DFT results

According to PET-OMat-S (machine-learned potential), the point defect Al_Co in tetragonal Co2 Fe2 Mn1 Ni7 (P4/mmm) (1 out of 8) has an energy of substitution of -1.0 eV. At the PBEsol level, the point defect C_B in rhombohedral B2 Ca1 In1 O6 (R-3) (1 out of 8) shows an energy of substitution of 0.5 eV. At the HSE06 level, V substituting for Ti (next to 2 As and 10 Ti) in Ti3As (I-4) (1 in 24) (remark: doubtful: it includes the strain energy of another functional's geometry) shows an energy of substitution of 0.5 eV. According to HSE06, the point defect Zr_Ta (site 1 of 2) in orthorhombic Rh1 Ta1 (Pmma) (1 out of 12) has an energy of substitution of -0.2 eV. At the MS-B86bl level, Bi substituting for Ag in RhAgF6 (R-3) (1 in 4) (remark: doubtful: it includes the strain energy of another functional's geometry) shows an energy of substitution of -4.8 eV. According to WC, the point defect Ga_Zn in trigonal Li2 Si1 Zn1 (P-3m1) (1 out of 18) (remark: doubtful: it includes the strain energy of another functional's geometry) has an energy of substitution of 0.2 eV. At the PET-OMat-S (machine-learned potential) level, the point defect S_C (next to 2 Ge and 2 Si) in monoclinic C2 Ge3 Si7 (Cm) (1 out of 6) shows an energy of substitution of -0.3 eV. At the PET-MAD-S 1.6 (machine-learned potential) level, Pb substituting for In (6-fold site) in MgSnIn4S8 (R3m) (1 in 8) shows an energy of substitution of 0.6 eV.